DFT results

compound	symmetry	method	density [g/cm³]	energy above competing phases [meV/atom]	cohesive energy [eV/atom]	states at Fermi level [per eV per atom]
Fe₂PtCu	#123	DFT (r2SCAN)	11.97	27	4.89	0.53